First-principles data

Crystal	Symmetry	System	Theory	Remark	Transition level above valence band (-2/-3) [eV]
2H-MoSe2	P63/mmc	Al on Mo's site	G0W0 from r2SCAN + r2SCAN+rVV10 relaxation energies	a charge may not be stable; a doubtful quasiparticle; not converged with the cell's size; not checked against measurements	1.42